Calculated properties

SrMgZnGa2 (I-4m2), (100) surface, 4.4 Å film by HSE12s (remark: doubtful) => DOS near EF (about ±0.2 eV) 0.352 states/eV per atom
VPt4 (No. 87), (1 1 0) surface, film thickness 8.7 Å by AM05 => DOS near EF (about ±0.2 eV) 1.179 states/eV per atom
WO2 (Fm-3m), (110) surface, 3.5 Å film by r²SCAN+rVV10 => DOS near EF (about ±0.2 eV) 0.702 states/eV per atom
LuNiAl2 (No. 63) by r²SCAN+rVV10 => DOS near EF (about ±0.2 eV) 0.373 states/eV per atom
LaPdSi (No. 109), (1 1 0) surface, film thickness 12.0 Å by r²SCAN+D3(BJ)-ATM => DOS near EF (about ±0.2 eV) 0.489 states/eV per atom
PdPtSb2 (No. 164), (10-10) surface, film thickness 10.7 Å by r2SCAN (remark: doubtful) => DOS near EF (about ±0.2 eV) 0.504 states/eV per atom
Ta5W4Al (P4/mmm) by GAM => DOS near EF (about ±0.2 eV) 0.590 states/eV per atom
CaZnSi (No. 194) by MS-B86bl => DOS near EF (about ±0.2 eV) 0.220 states/eV per atom
Ti2PtSi2 (No. 127), (1 0 0) surface, film thickness 9.3 Å by r2SCAN => DOS near EF (about ±0.2 eV) 0.741 states/eV per atom
Hf2PdGe2 (P4/mbm) by r²SCAN+SOC => DOS near EF (about ±0.2 eV) 0.380 states/eV per atom
V5Mo4 (No. 139), (1 1 0) surface, film thickness 19.3 Å by r²SCAN+D3(BJ)-ATM => DOS near EF (about ±0.2 eV) 0.911 states/eV per atom
IrNiSi (No. 216), (1 1 0) surface, film thickness 3.8 Å by PBEsol => DOS near EF (about ±0.2 eV) 1.334 states/eV per atom
La3Zn2Sn2 (No. 71) by optPBE-vdW => DOS near EF (about ±0.2 eV) 0.860 states/eV per atom
Zr2MoCu (No. 123), (1 1 0) surface, film thickness 9.4 Å by LDA => DOS near EF (about ±0.2 eV) 1.042 states/eV per atom
Zr2AlSi2 (No. 71), (1 0 0) surface, film thickness 3.9 Å by BEEF-vdW => DOS near EF (about ±0.2 eV) 0.777 states/eV per atom
Sc2ZrAl5 (I4/mmm), (100) surface, 6.1 Å film by PBEsol => DOS near EF (about ±0.2 eV) 0.761 states/eV per atom
AlB2-type HfB2 (No. 191), (10-11) surface, film thickness 19.2 Å by PBEsol => DOS near EF (about ±0.2 eV) 0.161 states/eV per atom
Ir4Rh4Ni (No. 139), (1 1 0) surface, film thickness 11.3 Å by r²SCAN+rVV10 => DOS near EF (about ±0.2 eV) 1.221 states/eV per atom
rock-salt YSb (No. 225), (0 0 1) surface, film thickness 18.4 Å by r²SCAN+rVV10 => DOS near EF (about ±0.2 eV) 0.081 states/eV per atom
NbSn2PtS8 (No. 10), two-dimensional structure, N = 2 layers by rVV10 (remark: doubtful) => DOS near EF (about ±0.2 eV) 0.331 states/eV per atom
Hf2TiNi2 (No. 71), (0 0 1) surface, film thickness 8.4 Å by r2SCAN => DOS near EF (about ±0.2 eV) 1.290 states/eV per atom
ordered PdGe0.5Si0.5 (No. 4) by r²SCAN+rVV10 => DOS near EF (about ±0.2 eV) 0.282 states/eV per atom
TiCoGe (No. 62), (1 0 0) surface, film thickness 6.1 Å by r2SCAN => DOS near EF (about ±0.2 eV) 0.517 states/eV per atom
WCo2Ni, slab cut parallel to the (100) plane, ~9 Å thick ({110} of the parent tetragonal lattice) by optB86b-vdW => DOS near EF (about ±0.2 eV) 1.417 states/eV per atom
ZrNiSi (No. 186) by PBEsol => DOS near EF (about ±0.2 eV) 0.262 states/eV per atom, Voigt–Reuss–Hill shear modulus 97.83 GPa, polycrystalline Young's modulus (Hill) 245.8 GPa, elastic constant C11 300.1 GPa, elastic constant C12 109.8 GPa, elastic constant C13 115.9 GPa
TaPdNiTe3 (P21/m), sheet, 2 layers by LDA => DOS near EF (about ±0.2 eV) 0.401 states/eV per atom
Zr2TaGe2 (No. 127), (1 0 1) surface, film thickness 9.9 Å by HISS => DOS near EF (about ±0.2 eV) 0.413 states/eV per atom
CuZnAs (No. 164) by r2SCAN => DOS near EF (about ±0.2 eV) 0.237 states/eV per atom
HfNb2Mo8 (No. 12), (1 1 0) surface, film thickness 9.3 Å by rev-vdW-DF2 => DOS near EF (about ±0.2 eV) 0.976 states/eV per atom
CoGa2Al6 (No. 189) by HSE03 => DOS near EF (about ±0.2 eV) 0.220 states/eV per atom
IrPt3Sb8 (No. 148), (0001) surface, film thickness 11.2 Å by PBEsol (remark: doubtful) => DOS near EF (about ±0.2 eV) 0.479 states/eV per atom
Ag3Te (P63/mmc), (0001) surface, 9.5 Å film by r²SCAN+SOC => DOS near EF (about ±0.2 eV) 0.238 states/eV per atom